First-principles data

compound  space group  case  theory  WF [eV]
K2AgVSe4  Fddd  (100) surface, 7.3 Å film  PBEsol  4.05